Q: What does r²SCAN+rVV10 give for an F atom (bonded to Pt of the surface; one of 2 alike) of reacted NF3 (split into FN (on Pt) and 2 × F (on Pt)) on pristine Pt(111) (coverage 0.94 per nm²) (remark: other products may be lower)?
A: The distance from adsorbate F to the bonded surface Pt atom is 1.95 Å and the height above the topmost non-hydrogen atom of the adsorbate-free surface is 2.0 Å.